Simulation summary

[rev-vdW-DF2] Hf(cyclo[CCHCHCHCH])Cp(NH) adsorbed on Hf/N-terminated HfN(100): d(Hf_ads–N_surf), shortest = 2.20 angstrom, nearest-neighbour distance from adsorbate Hf to surface Hf = 3.06 angstrom, d(C_ads–Hf_surf), shortest = 2.36 angstrom, d(N_ads–Hf_surf), shortest = 2.11 angstrom, longest hafnium-carbon bond length in the adsorbate = 2.55 angstrom, longest intra-adsorbate C-C bond length = 1.46 angstrom